DFT results

compound	system	functional	remark	Bader atomic charge q(C) in the electronic ground state [e]	final-state partial charge on C from Bader analysis, including the charge of the core hole [e]	ΔN_Bader of the adsorbate (core-hole state minus ground state, overestimates charge transfer)
(101) surface of α-cristobalite SiO2 with Si-CH3 groups at a coverage of 4.9 nm⁻²	C atom (in C4F6; bonded to 2 F and C, and to C of the surface) of reacted hexafluorobutadiene (turned into C5H3F6 (with CH3 from the slab, on Si)), adsorbed at an areal density of 0.61/nm²	r²SCAN on r²SCAN+rVV10 geometries	other products may be lower	1.11	0.18	0.62
Ru(0001), with a quarter layer of O in hcp hollows (2×2)	C atom (bonded to 2 H, C and Ru; one of 2 alike) of intact adsorbed tricarbonyl(2,3-dimethylbutadiene)ruthenium, coverage 0.99 per nm²	r²SCAN on r²SCAN+rVV10 geometries	at best metastable, as a reacted form is lower	-0.17	-1.18	0.81